HFeO2 in P1, Zn substituting for Fe (site 2 of 2), 1 in 16 / DFT-HSE06 / largest on-site spin moment: 4.194 μB
BiSO3F in P21/m, (010) surface, 7.1 Å film / DFT-PBEsol / γ_surf: 0.24 J/m2
In2AlAs2Sb in Cm, (010) surface, 6.5 Å film / HSE12 / theoretical minimum vertical band gap: 1.494 eV
AlSn4, (001) film, roughly 13 Å in thickness, outermost Sn sites occupied by Pb / DFT-PBEsol / electronic DOS in a window of about ±0.2 eV centered on the Fermi energy: 0.454 states/eV per atom